DFT results

formula & symmetry & case & method & remark & specific surface energy [J/m^2] \\
\hline
RhIn2 & I4/mcm & (101) surface, 4.3 Å film & HSE & doubtful: it includes the strain energy of another functional's geometry & 0.92 \\